DFT results

Task: estimate the PET-MAD-S 1.6 (machine-learned potential) result for Pd2Sn2Te7Se [P1] (remark: doubtful: the cell and its end members may not have kept one structure).
Answer: energy relative to the composition-weighted average of PdSnSe4 and PdSnTe4 in their P21/c forms 5.681 meV/atom